{"formula": "single iridium atom on the (211) face of tungsten", "xc": "transition-state theory on r2SCAN+rVV10 with PBEsol's prefactor", "remark": "this method missed its lab check on barriers; the program warned about an electronic state; the slab's magnetism may be an artefact", "rate per path of hopping in the easiest direction (25 °C) [s⁻¹]": 1.4, "rate per path of hopping in the easiest direction (100 °C) [s⁻¹]": 370, "rate per path of hopping in the easiest direction (250 °C) [s⁻¹]": 210000, "rate per path of hopping in the easiest direction (400 °C) [s⁻¹]": 7.2e+06}
{"formula": "isolated Mo(ads) on biaxially strained Cu(110) (ε = −1.5%, compressive)", "xc": "transition-state theory on r2SCAN+rVV10", "remark": "not checked against measurements; the adatom is metastable, as it's lower once it enters or rearranges the surface; functionals disagree on its spin; only a scale, as the barrier is under 3 kT", "rate per path of hopping in the easiest direction (400 °C) [s⁻¹]": 1.4e+11}
{"formula": "isolated Mo(ads) on biaxially strained Ir(111) (ε = −1.5%, compressive)", "xc": "transition-state theory on r2SCAN+rVV10", "remark": "not checked against measurements", "rate per path of hopping in the easiest direction (25 °C) [s⁻¹]": 4600, "rate per path of hopping in the easiest direction (100 °C) [s⁻¹]": 280000, "rate per path of hopping in the easiest direction (250 °C) [s⁻¹]": 3.1e+07, "rate per path of hopping in the easiest direction (400 °C) [s⁻¹]": 4.1e+08}
{"formula": "single Mo adatom on the Ru(0001) surface whose outermost layer is one-quarter W", "xc": "transition-state theory on r2SCAN+rVV10", "remark": "not checked against measurements; the added element's arrangement is assumed", "rate per path of hopping in the easiest direction (25 °C) [s⁻¹]": 0.00088, "rate per path of hopping in the easiest direction (100 °C) [s⁻¹]": 1.2, "rate per path of hopping in the easiest direction (250 °C) [s⁻¹]": 4400, "rate per path of hopping in the easiest direction (400 °C) [s⁻¹]": 420000}
{"formula": "single Mo atom adsorbed on a pseudomorphic Cu bilayer on Rh(111)", "xc": "transition-state theory on PBEsol", "remark": "not checked against measurements; the adatom is metastable, as it's lower once it enters or rearranges the surface; a lower route may have been missed; functionals disagree on its spin; the added element's arrangement is assumed", "rate per path of hopping in the easiest direction (25 °C) [s⁻¹]": 7e+10, "rate per path of hopping in the easiest direction (100 °C) [s⁻¹]": 1.8e+11}
{"formula": "a single Cu adatom on Mo(110) with Ga in a quarter of its top layer", "xc": "transition-state theory on r2SCAN+rVV10", "remark": "not checked against measurements; the added element's arrangement is assumed", "rate per path of hopping in the easiest direction (25 °C) [s⁻¹]": 99000, "rate per path of hopping in the easiest direction (100 °C) [s⁻¹]": 2.7e+06, "rate per path of hopping in the easiest direction (250 °C) [s⁻¹]": 1.1e+08, "rate per path of hopping in the easiest direction (400 °C) [s⁻¹]": 9e+08}
{"formula": "single molybdenum atom on the (100) face of tantalum", "xc": "transition-state theory on PBEsol", "remark": "the same calculation in r2SCAN+rVV10 missed its lab check on barriers; the prefactor is assumed, and may be tenfold off", "rate per path of hopping in the easiest direction (25 °C) [s⁻¹]": 1.2e-11, "rate per path of hopping in the easiest direction (100 °C) [s⁻¹]": 9e-07, "rate per path of hopping in the easiest direction (250 °C) [s⁻¹]": 0.34, "rate per path of hopping in the easiest direction (400 °C) [s⁻¹]": 450}
{"formula": "single Mo adatom on Co(0001) covered by one pseudomorphic Cu layer", "xc": "transition-state theory on r2SCAN+rVV10 with RPBE's prefactor", "remark": "not checked against measurements; the added element's arrangement is assumed; only a scale, as the barrier is under 3 kT", "rate per path of hopping in the easiest direction (25 °C) [s⁻¹]": 5.2e+11, "rate per path of hopping in the easiest direction (100 °C) [s⁻¹]": 6.2e+11, "rate per path of hopping in the easiest direction (250 °C) [s⁻¹]": 7.6e+11, "rate per path of hopping in the easiest direction (400 °C) [s⁻¹]": 8.4e+11}